Crystal & Space group & Method & Remark & Excess enthalpy over a mechanical mixture of P63/mcm InB$_{2}$N$_{3}$ and P63/mcm InGa$_{2}$N$_{3}$ [meV per atom] \\
\hline
GaIn$_{2}$B$_{3}$N$_{6}$ & #174 & LDA & doubtful: it includes the strain energy of another functional's geometry & 119.5 \\